{"formula": "amorphous HfO2 film on amorphous In2O3", "case": "O atom (bonded to 1 H at 0.98 Å and 2 In at 2.15 to 2.18 Å; bonded to the added H; 5.6 Å into the amorphous In2O3 from the interface) at Al on In's site with added H (charge +3; 4.1 Å into the amorphous In2O3 from the interface) in a stack", "xc": "HSE06 ΔSCF", "remark": "atoms' shifts narrowly missed their lab check; one small model of the interface; includes a wider rearrangement of the stack", "O 1s CLS vs. mean BE inside defect-free a-In2O3 [eV]": 2.17}
{"formula": "W(001)/o-Hf0.5Zr0.5O2/W(001) heterostructure with excess O at an areal density of 6.0 nm⁻²", "case": "O atom (bonded to 2 W at 1.99 to 2.11 Å and 1 Hf at 2.04 Å; 2.9 Å from the defect's centre; 1.3 Å outside the electrode's outer plane that the polarization points away from) at N on O's site (1.3 Å outside the electrode's outer plane that the polarization points away from) in a stack", "xc": "PBEsol ΔSCF on r2SCAN geometries", "remark": "atoms' shifts narrowly missed their lab check; one small model of the interface; the stack has a lower, rebuilt form", "ΔE_B(O 1s) relative to the same atom in the defect-free system [eV]": -0.12, "O 1s binding-energy shift excluding final-state screening, vs. the same atom with no defect [eV]": -0.14, "ΔE_B^final(O 1s), screening term only, vs. the same atom without the defect [eV]": 0.02}
{"formula": "monoclinic HfO2", "case": "substitutional Lu impurity at the Hf site paired with a substitutional Y impurity at the Hf site, charge 0, atom: O with 1 O at 1.50 Å, 1 Hf at 2.20 Å, 1 Lu at 2.20 Å and 1 Y at 3.02 Å, 2.2 Å from the defect", "xc": "PBEsol ΔSCF on r2SCAN geometries", "remark": "such values missed their lab check; less sure, as charge may have moved towards the hole", "oxygen 1s core-electron binding energy minus its value at the same site in the defect-free lattice [eV]": 2.26, "O 1s core-level shift with respect to the site-averaged pristine bulk value [eV]": 2.02}
{"formula": "a-In–Ga–Zn–O with cation ratio In:Ga:Zn = 2:1:3", "case": "O atom (neighbours Zn at 2.00 Å (which has 4 O), In at 2.07 Å (4 O), Zn at 2.13 Å (4 O), In at 2.20 Å (4 O); 3.01 Å from the defect) at an O vacancy holding two H (charge 0; as two H on metals; the missing O was bonded to 4 In; nearest metals In at 2.2 Å, In at 2.3 Å, In at 2.4 Å, In at 2.8 Å and Zn at 3.0 Å)", "xc": "HSE06 ΔSCF on r2SCAN geometries", "remark": "not checked against measurements; a learned potential made the glass", "O 1s binding energy relative to the average for oxygen in the defect-free film [eV]": 0.07}